Computed values

transition-state theory on rev-vdW-DF2//r2SCAN+rVV10 run on amorphous HfO2 film surface with an areal OH density of 6.7/nm², reaction [C3H7O]* + HfCp(NMe2)3 → NMe2* + [C3H7O]Hf(C5H5)(NMe2)2 (HfCp(NMe2)3 = (cyclopentadienyl)tris(dimethylamido)hafnium) at a full inhibitor layer of isopropanol (bound by iPrOH + OH* → C3H7O* + H2O; 5.0 per nm²), less one molecule per cell,, 1.19 nm² supercell, gas pressure 10 Pa (remark: not checked against measurements; from a constrained structure, not a true saddle; one patch of a glass that a learned potential made; the final products' energy is unknown; with estimated vibrations) finished: log10 of the net rate per site in s⁻¹ at 150 °C, for this reaction in the absence of competing ones = -52.8, log10 of the net rate per site in s⁻¹ at 250 °C, for this reaction in the absence of competing ones = -44.1, log10 of the net rate per site in s⁻¹ at 350 °C, for this reaction in the absence of competing ones = -38.1
transition-state theory on HSE06-D3(BJ)//r2SCAN+rVV10 run on NH2/NH-terminated amorphous Si3N4 (4.3 NH2/nm², 4.3 NH/nm²), reaction N-H* + Mo(NMe2)4 → N-Mo(NMe2)3* + HNMe2 (Mo(NMe2)4 = tetrakis(dimethylamido)molybdenum) at a full inhibitor layer of acetic acid (bound by AcOH + NH2* → C2H3O2* + NH3; 4.3 per nm²), 1.16 nm² supercell, gas pressure 10 Pa (remark: not checked against measurements; its edge-sharing tetrahedra may be unusually reactive; its electronic state is in doubt; one patch of a glass that a learned potential made; the slab has a lower form; with estimated vibrations) finished: log10 of the net rate per site in s⁻¹ at 150 °C, for this reaction in the absence of competing ones = -20.0, log10 of the net rate per site in s⁻¹ at 250 °C, for this reaction in the absence of competing ones = -16.7, log10 of the net rate per site in s⁻¹ at 350 °C, for this reaction in the absence of competing ones = -14.5
transition-state theory on r2SCAN+rVV10 run on bare Ru(0001), reaction Mo(C6H6)2 → C12H11Mo* + H* (by C-H scission), 1.01 nm² cell, gas at 10 Pa (remark: this method missed its lab check on sticking probabilities; a structure isn't fully relaxed; assumes that the H is carried off; crowded by its periodic images; the adsorbed molecule has a nearly broken bond) finished: log10 of the net rate per site in s⁻¹ at 150 °C, for this reaction in the absence of competing ones = 2.4, log10 of the net rate per site in s⁻¹ at 250 °C, for this reaction in the absence of competing ones = 4.0, log10 of the net rate per site in s⁻¹ at 350 °C, for this reaction in the absence of competing ones = 4.1, log10 of the net rate per site in s⁻¹ at 450 °C, for this reaction in the absence of competing ones = 4.1
transition-state theory on r2SCAN+rVV10 run on amorphous Al2O3 with 7.2 OH per nm², reaction O-H* + Hf(OiPr)4 → O-Hf(OiPr)3* + iPrOH (Hf(OiPr)4 = tetraisopropoxohafnium), 2.22 nm² cell, gas at 10 Pa (remark: this method missed its lab check on sticking probabilities; a higher saddle may lie on the way; an upper limit; includes a surface proton's move; no saddle was found; one patch of a glass that a learned potential made; the slab has a lower form) finished: log10 of the net rate per site in s⁻¹ at 150 °C, for this reaction in the absence of competing ones = 4.1, log10 of the net rate per site in s⁻¹ at 250 °C, for this reaction in the absence of competing ones = 4.1, log10 of the net rate per site in s⁻¹ at 350 °C, for this reaction in the absence of competing ones = 4.0, log10 of the net rate per site in s⁻¹ at 450 °C, for this reaction in the absence of competing ones = 4.0
transition-state theory on optB88-vdW//r2SCAN+rVV10 run on clean (111) facet of Cu, reaction HfCl4 → HfCl3* + Cl* at a full inhibitor layer of 1,2,4-triazole (bound by triazole → C2H2N3* + ½ H2; 5.4 per nm²), less one molecule per cell,, 1.48 nm² supercell, gas pressure 10 Pa (remark: not checked against measurements; the inhibitors move aside, over an unknown barrier; the product can fall back, so it assumes a further step that takes 1 s; with estimated vibrations) finished: log10 of the net rate per site in s⁻¹ at 150 °C, for this reaction in the absence of competing ones = -0.8, log10 of the net rate per site in s⁻¹ at 250 °C, for this reaction in the absence of competing ones = -0.5, log10 of the net rate per site in s⁻¹ at 350 °C, for this reaction in the absence of competing ones = -0.4
transition-state theory on r2SCAN+rVV10 run on TiN(100) (clean surface), reaction Ru(dmbd)(CO)3 → Ru(CO)3* + dmbd* (Ru(dmbd)(CO)3 = tricarbonyl(2,3-dimethylbutadiene)ruthenium) at a full inhibitor layer of butylphosphonic acid (bound by BuPO3H2 → PC4H10O3* + ½ H2; 5.6 per nm²), 1.78 nm² supercell, gas pressure 10 Pa (remark: not checked against measurements; a structure isn't fully relaxed; a surface atom is drawn up, over an unknown barrier; from a constrained structure, not a true saddle; its electronic state is in doubt; the final products' energy is unknown; the inhibitors move aside, over an unknown barrier; with estimated vibrations) finished: log10 of the net rate per site in s⁻¹ at 150 °C, for this reaction in the absence of competing ones = -112.0, log10 of the net rate per site in s⁻¹ at 250 °C, for this reaction in the absence of competing ones = -91.3, log10 of the net rate per site in s⁻¹ at 350 °C, for this reaction in the absence of competing ones = -77.2
transition-state theory on r2SCAN+rVV10 run on methyl-functionalized amorphous SiO2 (model of SiOCH) with 2.8 Si-CH3/nm² and 1.4 OH/nm², reaction O-H* + Ru(PhEt)(Et-chd) → O-Ru(PhEt)(Et-chd·H)* (Ru(PhEt)(Et-chd) = (1-ethyl-1,4-cyclohexadiene)(ethylbenzene)ruthenium) at a full inhibitor layer of acetic acid (bound by AcOH + OH* → C2H3O2* + H2O; 0.7 per nm²), 1.45 nm² supercell, gas pressure 10 Pa (remark: not checked against measurements; crowded by its periodic images; one patch of a glass that a learned potential made; the product can fall back, so it assumes a further step that takes 1 s; the slab may have a lower form; with estimated vibrations) finished: log10 of the net rate per site in s⁻¹ at 150 °C, for this reaction in the absence of competing ones = -19.4, log10 of the net rate per site in s⁻¹ at 250 °C, for this reaction in the absence of competing ones = -18.8, log10 of the net rate per site in s⁻¹ at 350 °C, for this reaction in the absence of competing ones = -18.3
transition-state theory on r2SCAN+rVV10 run on clean (110) facet of W, reaction MoCl5 → MoCl4* + Cl* at a full inhibitor layer of pentanenitrile (bound by BuCN → C5H8N* + ½ H2; 2.7 per nm²), less one molecule per cell,, 1.48 nm² supercell, gas pressure 10 Pa (remark: not checked against measurements; from a constrained structure, not a true saddle; other bonds change too; with estimated vibrations) finished: log10 of the net rate per site in s⁻¹ at 250 °C, for this reaction in the absence of competing ones = 4.1, log10 of the net rate per site in s⁻¹ at 400 °C, for this reaction in the absence of competing ones = 4.1, log10 of the net rate per site in s⁻¹ at 550 °C, for this reaction in the absence of competing ones = 4.0
transition-state theory on optB88-vdW//r2SCAN+rVV10 run on clean (110) facet of Mo, reaction [C6H5N]H* + SiH2(NEt2)2 → [C6H5N]SiH2(NEt2)* + HNEt2 (SiH2(NEt2)2 = bis(diethylamino)silane) at a full inhibitor layer of aniline (bound by aniline → C6H6N* + ½ H2; 2.6 per nm²), 1.54 nm² supercell, gas pressure 10 Pa (remark: not checked against measurements; an unconfirmed saddle; with estimated vibrations) finished: log10 of the net rate per site in s⁻¹ at 150 °C, for this reaction in the absence of competing ones = -12.3, log10 of the net rate per site in s⁻¹ at 250 °C, for this reaction in the absence of competing ones = -10.6, log10 of the net rate per site in s⁻¹ at 350 °C, for this reaction in the absence of competing ones = -9.4
transition-state theory on optB88-vdW//r2SCAN+rVV10 run on amorphous TiO2 film surface with an areal OH density of 4.1/nm², reaction C5H13O2Si* + H2O → C5H14O3Si + H* at a full inhibitor layer of trimethoxy(propyl)silane (bound by Si(nPr)(OMe)3 + H* → SiC5H13O2* + CH4O; 2.0 per nm²), 1.46 nm² supercell, gas pressure 10 Pa (remark: r2SCAN+rVV10 missed its lab check on layers' densities and losses; one patch of a glass that a learned potential made; the loss may only thin the layer; the reference surface relaxed to a lower form) finished: log10 of the net rate per site in s⁻¹ at 150 °C, for this reaction in the absence of competing ones = -9.5, log10 of the net rate per site in s⁻¹ at 250 °C, for this reaction in the absence of competing ones = -7.2, log10 of the net rate per site in s⁻¹ at 350 °C, for this reaction in the absence of competing ones = -6.1, log10 of the net rate per site in s⁻¹ at 450 °C, for this reaction in the absence of competing ones = -5.3